According to transition-state theory on r²SCAN+rVV10, the reaction [C4H9S]* + Mo(C6H6)2 → [C4H9S]Mo(C6H6)* + C6H6 at a full inhibitor layer of butanethiol (bound by BuSH → C4H9S* + ½ H2; 5.6 per nm²) on TiN (100), bare (cell footprint 1.78 nm², gas pressure set to 10 Pa) (remark: not checked against measurements; from a constrained structure, not a true saddle; its electronic state is in doubt; the reference layer relaxed to a lower form; with estimated vibrations) has an activation energy of the reaction from the adsorbed state, from the local Arrhenius slope at 250 °C of 5.51 eV, a log10 of the pre-exponential factor for the reaction from the adsorbed state in s⁻¹ at 250 °C of 12.7 and a log k (base 10, k in s⁻¹) for the surface reaction from the adsorbed state at 250 °C of -40.4.